r²SCAN predicts that the P_N defect in ordered Ga₀.₁₂₅Al₀.₈₇₅N in Cm (ordered alloy, Wyckoff position 2a, neighbors: 3 Al + 1 Ga, mean distance 1.91 Å) has a nearest-neighbour P–N distance, charge state +6 of 1.71 Å, a displacement of P from the lattice site in charge state +6 of 1.65 Å, a nearest-neighbour P–Al distance, charge state +1 of 2.21 Å, a displacement of P from the lattice site in charge state +1 of 0.03 Å, a nearest-neighbour P–Al distance, charge state 0 of 2.17 Å and a displacement of P from the lattice site in charge state 0 of 0.04 Å.
r²SCAN gives an O atom (bonded to 4 Ga; 2.85 Å from the defect) at an O vacancy holding two H (charge +2; as one H on metal and a hydroxyl; the missing O was bonded to 1 In and 3 Ga; nearest metals Ga at 1.9 Å, Ga at 2.2 Å, Ga at 2.3 Å, In at 2.5 Å and Ga at 3.6 Å) in amorphous In-Ga oxide (In:Ga = 1:5) (remark: not checked against measurements; a learned potential made the glass; without the cell's charged background, about 0.2 eV higher per unit of positive charge; with the core hole its sign may differ) an O 1s binding energy shift without final-state effects, relative to the O average in the defect-free film of 0.76 eV and a change in the atom's initial-state O 1s binding energy on introducing the defect of 0.10 eV.
r2SCAN+rVV10 gives the etch step (*O)Si(OH)3 + H2O(g) + H2O(g) → *OH + H2O(g) + Si(OH)4(g) (H2O breaking the last Si-O back bond, with a second H2O as the proton's relay; once the site has reacted with 2 H2O) on a-SiO₂ surface with OH coverage of 4.1 nm⁻² (four-coordinate Si site, Si-O = 1.61/1.61/1.63/1.65 Å in the initial state, 1.63 Å bond dissociates, 1.45 nm² periodic cell) (remark: one patch of a glass that a learned potential made; one site of one small amorphous model; the surface is metastable, as it has a lower form) a Si-O distance at the transition state (a bond that the reaction forms) of 1.73 Å, a O-H distance at the transition state (a bond that the reaction forms, shorter of two) of 1.10 Å, a O-H distance at the transition state (a bond that the reaction forms, longer of two) of 1.59 Å, a O-H distance at the transition state (a bond that the reaction breaks, shorter of two) of 1.02 Å, a O-H distance at the transition state (a bond that the reaction breaks, longer of two) of 1.34 Å and a scissile Si–O bond length in the transition structure of 1.92 Å.
CCSD(T)//ωB97X-D3(BJ) gives the gas-phase dissociative ionization e⁻ + MeNHNH2 → CH3NHNH + H⁺ + 2 e⁻ (parent molecule: methylhydrazine) a thermochemical threshold at 0 K of 17.03 eV.
r2SCAN-D4//ωB97X-D3(BJ) gives the gas-phase ion-pair formation e⁻ + CH2=NH → CH2⁺ + NH⁻ + e⁻ (parent molecule: methanimine) (remark: not checked against measurements) a thermochemical threshold at 0 K of 16.61 eV.
r2SCAN+rVV10 predicts that the reaction Cl* → Cl(g) (desorption of a radical) at a surface Ga atom at the trench's edge on otherwise pristine GaAs(001)-(2×4)β2 (with a bare neighbouring As atom, 2.55 nm² surface cell) (remark: not checked against measurements; a carrier lies partly on the slab's underside) has a desorption reaction energy of 2.89 eV.
ωB97M-V//ωB97X-D3(BJ) predicts that the gas-phase DEA pathway of TaCl₃(NH₂) with TaCl₃⁻ as the ionic fragment and NH₂ as the neutral fragment (remark: not checked against measurements; a ground state's spin is unsure) has a thermochemical threshold at 0 K of 2.74 eV.
RPBE//rev-vdW-DF2 predicts that CH₃C(CH₂)NCCHN/CoSi(100) with mixed Co/Si termination (remark: the same calculation in rev-vdW-DF2 missed its lab check) has a formation energy relative to CH₄(g), NH₃(g) and H₂(g) of 8.18 eV.
a mean-field microkinetic model on rev-vdW-DF2 (worse than guessing on published processes) gives the thermal ALD cycle NbF₅ → purge → SiHCl₃ → purge → H₂ → purge for NbSi₂ on the Si-terminated (101̄2) surface of NbSi₂ (doses: 10 Pa for 2 s then 100 Pa for 10 s then 100 Pa for 10 s, with 5 s purges) (remark: this model missed its lab check; some by-products' volatility is assumed; saturation is unsure, as dense layers rebuild the surface; no growth of NbSi2; that may be false, as this functional puts deposition too far uphill; the amount may depend on the film's assumed reach) a net growth per cycle (GPC) of Nb at 400 °C of 0.067 atoms/nm² and a net growth per cycle (GPC) of Si at 400 °C of 0.079 atoms/nm².
HSE06 predicts that the V_O defect in monoclinic ZrO₂ (O sublattice position coordinated by 3 Zr atoms, mean separation 2.09 Å, total spin magnetization 0 μB (charge state +2), 1 μB (charge state +1)) (remark: from an extrapolated curve; such barriers missed their lab check, and real ones can be far lower) has a classical thermal barrier for electron capture from the 1D configuration-coordinate model, starting charge state +2 of 0.06 eV.
CCSD(T)//ωB97X-D3(BJ) gives the gas-phase ion-pair formation e⁻ + phenol → Ph⁺ + OH⁻ + e⁻ (remark: not checked against measurements) a thermochemical threshold at 0 K of 11.18 eV.
ωB97M-V//ωB97X-D3(BJ) gives gaseous Bi(SiH3)2⁻ (anion of: bis(silyl)bismuth) a multiplicity of the most stable spin state of 1.
r2SCAN+rVV10//rev-vdW-DF2 gives the dissociation step *CHC → *CH + *C on the (111) facet of Pt (remark: not checked against measurements) a reaction energy with each species adsorbed separately of -1.00 eV.
GGA-PBEsol predicts that diffusion of the N vacancy in bulk WC-type TaN (remark: not checked against measurements) has a diffusion barrier of 3.90 eV.
r2SCAN+rVV10 gives the reaction MoOCl4 → MoOCl3* + Cl* at a full inhibitor layer of acetylacetone (enol) (bound by Hacac → C5H7O2* + ½ H2; 3.3 per nm²) on clean Mo(110) (A = 1.54 nm² per cell) (remark: an unconfirmed saddle) a shorter of the two Mo-Cl distances involved in the reaction at the transition state of 2.60 Å and a longer of the two Mo-Cl distances involved in the reaction at the transition state of 2.92 Å.
PBEsol on HSE06 geometries predicts that the Taᵢ defect in β-Si₃N₄ in P6₃/m (charge -2, spin 1/2, about C1 symmetry, nucleus: Si with 4 N at 1.78 to 1.83 Å, 2.58 Å from the atom with the most spin) (remark: a lower, rearranged state exists; the isotropic part lacks core polarization) has an isotropic ²⁹Si hyperfine parameter A_iso of 6.37 MHz and a ²⁹Si dipolar hyperfine coupling T (A∥ = a_iso + 2T) of -1.13 MHz.
r2SCAN ΔSCF on r2SCAN+rVV10 geometries predicts that a C atom (in C9H15Pt; bonded to H, 2 C and Pt; one of 2 alike) of the adsorbed product of the step Pt(MeCp)Me3 → C9H15Pt* + H* (Pt(MeCp)Me3 dissociates at a C-H bond of the ring's methyl) on clean Ir(111) (coverage = 0.98/nm2) (remark: not checked against measurements; the product may have lower forms) has a core-level C 1s binding-energy shift (relative to C bonded to H, 2 C and Pt in gaseous Pt(MeCp)Me3, 1.43, 1.43 and 2.33 Å from its heavy neighbours, after adding the adsorbate-free surface's work function) of 0.31 eV, an initial-state part of the C 1s shift (relative to C bonded to H, 2 C and Pt in gaseous Pt(MeCp)Me3, 1.43, 1.43 and 2.33 Å from its heavy neighbours, after adding the adsorbate-free surface's work function) of 2.58 eV and a final-state (screening) part of the C 1s shift (relative to C bonded to H, 2 C and Pt in gaseous Pt(MeCp)Me3, 1.43, 1.43 and 2.33 Å from its heavy neighbours, after adding the adsorbate-free surface's work function) of -2.27 eV.
rev-vdW-DF2 predicts that Mo(NH3)(CO)6 adsorbed on Mo/N-terminated β-Mo2N(001) has an adsorbate Mo–N bond length of 2.33 Å.
HSE06 predicts that an O vacancy with added 2 Cl near the interface of amorphous Al2O3 on amorphous InGaZnO4 (0.2 Å into the amorphous InGaZnO4 from interface 1) (remark: one site in one model; a metastable level; the glass itself may hold the carrier; this method missed its lab check) has an E_t − E_v (+2/+1), a-InGaZnO₄ of 2.01 eV.
r2SCAN-D4//PBE0-D3(BJ) gives the gas-phase reaction SiMe3(OEt) + H2O → SiMe3(OH) + EtOH (remark: not checked against measurements; the barrier from the reactants' complex may be much higher) a H_TS − ΣH(separated reactants) at 298 K, one step of 112.7 kJ/mol.
HSE06 on r2SCAN geometries predicts that a Ga atom (bonded to 4 O; 2.57 Å from the defect) at interstitial H (charge +1; as a hydroxyl; nearest metals In at 2.5 Å, Ga at 2.6 Å, In at 2.7 Å, In at 2.7 Å and In at 2.8 Å) in amorphous indium gallium zinc oxide with an atomic ratio of In:Ga:Zn = 3:1:1 (remark: such values missed their lab check; a learned potential made the glass) has a ⁷¹Ga quadrupolar coupling constant C_Q of -12.7 MHz.
optB88-vdW//rev-vdW-DF2 gives the reaction Ru(CH2CHCHCH2)(CO)3* → Ru(CH2CHCHCH)(CO)3* + H* on Ru(0001) (remark: this method puts whole depositions too far uphill) a reaction energy with each species adsorbed separately of -0.26 eV.
RPBE on r2SCAN geometries predicts that slip by 1/3[1̄21̄0] on the (101̄0) plane in Re in P6₃/mmc (2% in-plane biaxial tension (strain)) (remark: not checked against measurements) has an unstable SFE with out-of-plane relaxation only of 1089 mJ/m².
ωB97X-D3(BJ) predicts that gaseous RuCpEt(CO)2⁺ (doublet, cation of: dicarbonyl(cyclopentadienyl)(ethyl)ruthenium) has a Hirshfeld spin population of the C2H5 ligand of 0.06 and a Hirshfeld spin density on each carbonyl ligand of 0.08.